DFT results

## Pt3P2 (P-4m2)
LDA results
density of states N(E) averaged over approximately E$_{F}$ ± 0.2 eV: 0.672 states/eV per atom

## InGaAl2Sb4 (P-4m2), at 2 GPa
PET-OMAD-S+D3(BJ) (machine-learned potential) results
lowest zone-center optical phonon frequency (negative if imaginary): 34.11 cm⁻¹
isotropic average of the lattice thermal conductivity tensor at 300 K: 8.367 W m⁻¹ K⁻¹
phonon thermal conductivity κ$_{ph}$ in the plane normal to c at 300 K: 9.530 W m⁻¹ K⁻¹
c-axis component of the lattice thermal conductivity tensor at 300 K: 6.042 W m⁻¹ K⁻¹
isotopically pure lattice thermal conductivity κ$_{pure}$ at 300 K, averaged over x, y and z: 8.434 W m⁻¹ K⁻¹

## Cl$_{4}$CuIn (I-4, No. 82)
vdW-DF3-opt2 results
electron band mass: 0.42 mₑ

## Ga$_{2}$GeN$_{4}$Zn (I-42m, No. 121), ε$_{biax}$ = +4.5% in the (001) plane
PBEsol results
remark: doubtful: two programs disagree under PBEsol
c-axis component of the lattice thermal conductivity tensor at 300 K: 56.93 W m⁻¹ K⁻¹

## AlMgPt$_{2}$ (I4/mmm, No. 139)
optB88-vdW results
density of states N(E) averaged over approximately E$_{F}$ ± 0.2 eV: 0.317 states/eV per atom
average Fermi velocity: 8.021 10⁵ m/s

## C$_{3}$GeSi$_{4}$ (P-43m, No. 215), at p = 16 GPa
PBEsol+SOC results
density of states N(E) averaged over approximately E$_{F}$ ± 0.2 eV: 0.133 states/eV per atom

## Pb$_{5}$Si$_{3}$ (P-43m, No. 215)
PBEsol results
lowest zone-center optical phonon frequency (negative if imaginary): 14.05 cm⁻¹

## Ni$_{8}$W (I4/mmm, No. 139)
r2SCAN results
volume per atom: 10.9 Å³ per atom